Calculated properties

InGaZnO4 (No. 10), defect pair of interstitial oxygen and interstitial oxygen, ordered cations, ground-state configuration in each charge state by hybrid DFT (HSE06) (remark: the pair may not be bound; not checked against measurements) → lowest principal elastic dipole moment at charge 0 (positive sign: defect expands the lattice) 16.4 eV, median of the three elastic dipole tensor eigenvalues for the defect with charge 0 (positive when the crystal tends to expand) 20.5 eV, largest eigenvalue of the defect force-dipole tensor at charge 0 (positive when the defect expands the lattice) 29.4 eV
HCl on I-precovered Rh(111) (6.0 I/nm²), 1.01 nm² of surface per periodic cell by optB88-vdW//rev-vdW-DF2 (remark: the same calculation in rev-vdW-DF2 missed its lab check on clean surfaces) → E_ad (negative = bound) -0.45 eV
amorphous SiO2 with 4.1×10¹⁴ OH/cm², reaction O-H* + Si2H6 → O-SiH3* + SiH4, 1.45 nm² periodic slab, gas held at 10 Pa by transition-state theory on optB88-vdW//r2SCAN+rVV10 (remark: r2SCAN+rVV10 missed its lab check on sticking probabilities; a higher saddle may lie on the way; an unconfirmed saddle; one patch of a glass that a learned potential made; the slab has a lower form; with estimated vibrations) → log10 of the net rate per site in s⁻¹ at 150 °C, for this reaction in the absence of competing ones -14.2, log10 of the net rate per site in s⁻¹ at 250 °C, for this reaction in the absence of competing ones -11.4, log10 of the net rate per site in s⁻¹ at 350 °C, for this reaction in the absence of competing ones -9.5, log10 of the net rate per site in s⁻¹ at 450 °C, for this reaction in the absence of competing ones -8.2
amorphous In-Zn oxide (In:Zn = 1:3), O atom (bonded to 1 In and 3 Zn; 2.82 Å from the defect) at an O vacancy holding two H (charge +2; as one H on metal and a hydroxyl; the missing O was bonded to 1 In and 3 Zn; nearest metals Zn at 2.0 Å, Zn at 2.3 Å, Zn at 2.4 Å, In at 2.4 Å and Zn at 3.2 Å) by DFT (r2SCAN) (remark: such values missed their lab check; a learned potential made the glass) → NQCC C_Q for ¹⁷O 1.61 MHz, EFG asymmetry parameter η 0.48